First-principles data

* Nb3Pt2 [I4/mmm]: PET-OMat-S (machine-learned potential) atomic volume 16.9 Å³/atom